{"compound": "GaAl5Sb6", "space_group": "Pm, monoclinic", "method": "DFT-PBEsol", "lattice constant a [Å]": 7.540, "lattice constant b [Å]": 4.361, "lattice constant c [Å]": 10.66}